Simulation summary

According to PBEsol on HSE06 geometries, the As–vacancy complex (As_{N}–V_{Ga}) in wurtzite GaN (charge -2, spin 1/2, about Cs symmetry, nucleus: Ga with 4 N at 1.94 to 1.95 Å, 5.41 Å from the atom with the most spin, mean of 2 alike) (remark: the isotropic part lacks core polarization) has a gallium-69 contact hyperfine constant of 18.3 MHz and an axial hyperfine coupling constant b of ⁶⁹Ga (with A∥ = a + 2b) of 1.57 MHz.